{"formula": "SrSiS3", "sg": "P21/c, no. 14", "xc": "r2SCAN+rVV10", "me* at 8° from a [mₑ]": 1.4, "effective electron mass in the b direction [mₑ]": 2.1, "electron effective mass at 8° from c* [mₑ]": 3.9}
{"formula": "Na2PaMoO6", "sg": "C2/m", "xc": "r2SCAN", "effective mass of conduction electrons along a direction inclined 3° to the reciprocal lattice vector a* [mₑ]": 1.7, "effective electron mass in the b direction [mₑ]": 2.4, "electron effective mass me* at 3° from c [mₑ]": 2.7}
{"formula": "Al2MoF9", "sg": "P-3m1, no. 164", "xc": "r2SCAN+U", "me* in the ab plane [mₑ]": 4.5, "electron effective mass along c [mₑ]": 8.6}
{"formula": "Sr3CaH4Br4", "sg": "P4mm, no. 99", "xc": "r2SCAN+rVV10", "me* in the ab plane [mₑ]": 0.45, "electron effective mass along c [mₑ]": 0.91}
{"formula": "CsNiCr2O8", "sg": "P-1", "xc": "r2SCAN+U", "me* at 6° from a [mₑ]": 4.1, "me* at 6° from the (010) plane normal [mₑ]": 18}
{"formula": "CuBS2", "sg": "P21, no. 4", "xc": "r2SCAN", "me* at 10° from a [mₑ]": 0.57, "effective electron mass in the b direction [mₑ]": 0.88, "electron effective mass at 10° from c* [mₑ]": 2.9}
{"formula": "Pb3TiO6", "sg": "Cmc21, no. 36", "xc": "r2SCAN", "conduction-band effective mass along a [mₑ]": 0.52, "electron effective mass along c [mₑ]": 0.80, "effective electron mass in the b direction [mₑ]": 1.6}
{"formula": "C11H13N2O2PS", "sg": "P-1, no. 2", "xc": "r2SCAN+rVV10", "effective mass of electrons at an angle of 13° to [1−1−1] [mₑ]": 14, "effective mass of electrons at an angle of 12° to [01−1] [mₑ]": 23, "me* at 5° from a [mₑ]": 48}
{"formula": "CuC8H16S4I", "sg": "I4, no. 79", "xc": "r2SCAN+rVV10", "me* in the ab plane [mₑ]": 1.7, "electron effective mass along c [mₑ]": 1.6}
{"formula": "Ga2GeTe4", "sg": "I-4, no. 82", "xc": "r2SCAN+rVV10", "me* in the ab plane [mₑ]": 0.34, "electron effective mass along c [mₑ]": 0.92}
{"formula": "Na3Rh2PuS6", "sg": "C2/m, no. 12", "xc": "r2SCAN", "effective mass of electrons at an angle of 4° to [101] [mₑ]": 1.1, "effective electron mass in the b direction [mₑ]": 1.3, "effective mass of electrons at an angle of 11° to [10−1] [mₑ]": 2.1}
{"formula": "CaZn2MnF8", "sg": "I-4, no. 82", "xc": "r2SCAN+U", "me* in the ab plane [mₑ]": 0.51, "electron effective mass along c [mₑ]": 0.53}
{"formula": "Na3OsCl8", "sg": "C222, no. 21", "xc": "r2SCAN+rVV10", "conduction-band effective mass along a [mₑ]": 3.9, "effective electron mass in the b direction [mₑ]": 41}
{"formula": "Ba3Fe2NpO9", "sg": "P-3m1, no. 164", "xc": "r2SCAN+U", "me* in the ab plane [mₑ]": 26}
{"formula": "Cs3PrSm2Se6", "sg": "C2/m", "xc": "r2SCAN+rVV10", "effective electron mass in the b direction [mₑ]": 0.44, "conduction-band effective mass along a [mₑ]": 0.44, "electron effective mass perpendicular to the ab plane [mₑ]": 0.60}
{"formula": "Cs4PdP2Se8", "sg": "P21/c, no. 14", "xc": "r2SCAN+rVV10", "effective electron mass in the b direction [mₑ]": 2.3, "electron effective mass at 8° from c* [mₑ]": 6.0, "me* at 8° from a [mₑ]": 17}